Crystal  Space group  Case  Method  Remark  Result
the second transition state in the aqueous cleavage of the Si-O bond of Si(OSiH3)2F-OSiH3 (a cluster model of SiO2) by acetic acid  -  3 further explicit waters, etchant at 1 mol/L, associative path; at this point: Si-O breaks and H transfer  B3LYP-D4/C-PCM  -  internuclear distance of the scissile Si–O bond to the leaving group 2.325 Å; magnitude of the imaginary frequency ν‡ 127 cm⁻¹
β-Si₃N₄(0001) with 6.0 Si–H bonds and 6.0 NH groups per nm²  -  one impact of a neutral 25 eV Ar atom, θ = 0°, impact point 0.1 Å from the uppermost Si atom, impact parameter 0.90 Å to an H at +1.0 Å and 0.10 Å to an Si at −0.1 Å relative to the top, Ts = 0 K, depth positive below the highest host atom, negative above  r²SCAN molecular dynamics  one trajectory, not a mean  kinetic energy of the substrate at t = 1.2 fs 0.00 eV; kinetic energy of the substrate at t = 7.1 fs 0.01 eV; kinetic energy of the substrate at t = 13 fs 0.18 eV; kinetic energy of the substrate at t = 18.9 fs 0.88 eV; kinetic energy of the substrate at t = 26.3 fs 2.50 eV; kinetic energy of the substrate at t = 28.4 fs 5.21 eV
beta-Ga₂O₃  C2/m, #12  pair made of a missing Ga atom and a H interstitial (v_Ga–Hᵢ), Ga site type: 4 × O at mean 1.84 Å, spin polarization 1 μB at q = +1 and 2 μB at q = 0, metastable minimum used for q = +1  HSE06  may be a broken-symmetry spin state; one charge is never the lowest (negative U); the spin is unsure; the host also self-traps holes; such barriers missed their lab check, and real ones can be far lower  Eb,p (classical, CC diagram, q = 0 before capture) 0.01 eV; Marcus barrier for valence-band hole capture by the 0 charge state 0.02 eV
the reaction 1/2 [Cu(iPr-amd)]2(g) + 1/2 Al(C2H5)3(g) → Cu(s) + 1/2 Al(iPr-amd)(C2H5)2(g) + 1/2 HiPr-amd(g) + 1/2 C2H4(g)  -  HiPr-amd: N,N'-diisopropylacetamidine, iPr-amd: N,N'-diisopropylacetamidinate  optB88-vdW//rev-vdW-DF2  this method missed its lab check, putting depositions too far uphill  reaction energy without zero-point or thermal corrections -0.92 eV; reaction Gibbs energy at 200 °C with all gaseous species at partial pressures of 1 bar -1.34 eV; reaction Gibbs energy at 300 °C with all gaseous species at partial pressures of 1 bar -1.43 eV; reaction Gibbs energy at 400 °C with all gaseous species at partial pressures of 1 bar -1.51 eV
pyridine adsorbed on hydroxylated tetragonal SrTiO3(001), SrO-ended, with 3.3 OH that bridge two Sr and 3.3 lattice OH per nm²  -  coverage 0.83 × 10¹⁴ cm⁻², molecular state  RPBE-D3//r²SCAN+rVV10  not checked against measurements; the real surface's reconstruction is left out; the surface is metastable, as it has a lower form  E_ads (negative for stable adsorption) -0.71 eV
bare, unpassivated (10-10) AlN  -  surface Al atom (bonded to 3 N, and to F of the adsorbate; level with the adsorbate-free surface's top heavy atom; one of 2 alike) beside reacted XeF2 (split into Xe (on Al) and 2 × F (on Al)), 1.08 nm⁻² coverage  r²SCAN ΔSCF on r²SCAN+rVV10 geometries  its lab check passed, but had no case like this; other products may be lower  Al 2p3/2 XPS shift due to initial-state effects, measured from the substrate's own peak 0.12 eV
Na/Y co-doped rocksalt ZnO with 4.17% Na and 4.17% Y on the cation sites  -  fully relaxed, single Zn₄₄Na₂Y₂O₄₈ SQS  r2SCAN  not checked against measurements  cell parameter a 4.306 Å
monoclinic O₂Zr  -  pair made of an Y substitutional on Zr and a missing O atom (Y_Zr–v_O), charge state -1, at the O site coordinated by 3 Zr at 2.05–2.16 Å  r2SCAN  the vacancy's electrons may be shared out unevenly  Bader partial charge q on one zirconium atom lying 2.9 Å from the defect center 2.12 e; Bader partial charge q on one oxygen atom lying 3.1 Å from the defect center -1.32 e; Bader partial charge q on one oxygen atom lying 3.3 Å from the defect center -1.37 e; 2-atom average of the O net atomic charge (Bader) at 3.4 Å from the defect center -1.37 e; Bader partial charge q on one zirconium atom lying 3.4 Å from the defect center 2.65 e; Bader partial charge q on one oxygen atom lying 3.5 Å from the defect center -1.32 e